First-principles data

1. CdMg2S2Se (space group R3m): DFT-HSE06 formation enthalpy -1.25 eV atom⁻¹
2. tetragonal Cd5STe4 (space group I-4m2, No. 119): DFT-r2SCAN formation enthalpy -0.60 eV atom⁻¹
3. trigonal LaTiPt2Ge2 (space group P-3m1, No. 164): DFT-PBEsol formation enthalpy -0.99 eV atom⁻¹
4. tetragonal Ti2Ru3RhAl2 (space group I-4m2, No. 119): DFT-PBEsol formation enthalpy -0.85 eV atom⁻¹